{"compound": "V₃Mo₂Al", "space_group": "P4/mmm, no. 123", "method": "PBEsol", "calculated Eg [eV]": 0.00}
{"compound": "Ca4Mg2As2BiSb", "space_group": "Cm", "method": "r2SCAN", "heat of formation [eV per atom]": -1.12}